crystal	space group	functional	result
MnO	P63/mmc	r²SCAN+U	energy gain ΔE of the spin-spiral (SS) state vs. the lowest collinear state 1.0 meV per magnetic atom; magnitude of the spin-spiral wave vector q 775 ° per nm; spin-spiral wavelength λ 5 Å
Sr$_{4}$Ru$_{2}$TeO$_{12}$	C2/m	DFT (r2SCAN)	energy gain ΔE of the spin-spiral (SS) state vs. the lowest collinear state 0.4 meV per magnetic atom
Ni$_{3}$WO$_{6}$	R3	r²SCAN+U	energy gain ΔE of the spin-spiral (SS) state vs. the lowest collinear state 0.0 meV per magnetic atom; magnitude of the spin-spiral wave vector q 0 ° per nm; deviation from collinearity of the nearest mutually rotated spins in the spin spiral 0.00 °; share of the cost of twisting the spins removed by exchange frustration 0.00 %
NaGd4H3Br8	Pm	DFT (r2SCAN)	energy gain ΔE of the spin-spiral (SS) state vs. the lowest collinear state 1.3 meV per magnetic atom; deviation from collinearity of the nearest mutually rotated spins in the spin spiral 82 °